Calculated properties

When the band of the O-H stretch of weakly hydrogen-bonded OH bonded to Mo and Si (2 modes per cell) at the reacting site after the step O-H* + MoO2Cl2 → O-MoO2Cl* + HCl on OH-terminated 4H-SiC(0001) (one OH per surface Si atom) (1.0 nm² supercell) is calculated with r2SCAN+rVV10 (remark: an idealized termination; the product may have lower forms; rough for a hydrogen-bonded group), the anharmonic vibrational frequency in the Morse approximation is 3391 cm-1.
We ran HSE06 on the point defect P_N in w-aluminum nitride (total magnetization (μB): 1 for q = +1, 0 for q = 0) (remark: such values missed their lab check) and found that its photoluminescence linewidth at 0 K for recombination of a conduction-band electron with the defect in charge state +1 is 0.55 eV.